Computed values

## zincblende GaP, diffusion of interstitial Sb, q = -1
r²SCAN results
migration barrier (in all three dimensions): 1.81 eV